Calculated properties

LDA gives monoclinic Ga₂Al₃N₃As₂ (space group Cm, no. 8) a ΔH_f of -0.71 eV/atom.
rVV10 predicts that rhombohedral ordered Sc₀.₇₅Al₀.₂₅N (space group R3̄m, no. 166) (remark: doubtful: it includes the strain energy of another functional's geometry) has a ΔH_f of -1.79 eV/atom.
PBEsol gives tetragonal PbGeSi₁₄ (space group P4̄m2, no. 115) a ΔH_f of 0.09 eV/atom.
PET-OMAD-S (machine-learned potential) predicts that trigonal La₃C₂I (space group P3̄m1, no. 164) has a ΔH_f of -0.41 eV/atom.
PET-OMAD-S (machine-learned potential) predicts that tetragonal Mo₂Ti (space group I4/mmm, no. 139) has a ΔH_f of -0.17 eV/atom.
PBEsol gives Mn3Co3Al2 (space group P-4m2) a ΔH_f of -0.13 eV/atom.
AM05 predicts that SrPbTi2S6 (space group P4/mmm) (remark: doubtful: it includes the strain energy of another functional's geometry) has a ΔH_f of -1.29 eV/atom.
PBE+U predicts that Rb2TlCr3F12 (space group R-3m) has a ΔH_f of -2.98 eV/atom.
PBEsol gives trigonal IrCoRu (space group P3m1, no. 156) (remark: not the ground state) a ΔH_f of 0.09 eV/atom.
MS2 predicts that TaPtS2Se2 (space group C2/m) (remark: doubtful: it includes the strain energy of another functional's geometry) has a ΔH_f of -0.53 eV/atom.
LDA predicts that monoclinic CuNi₂Co (space group C2/m, no. 12) (remark: doubtful: it includes the strain energy of another functional's geometry) has a ΔH_f of 0.07 eV/atom.
r²SCAN gives an atomically thin sheet of WTaSe₄ (remark: doubtful: it includes the strain energy of another functional's geometry) a ΔH_f of -0.74 eV/atom.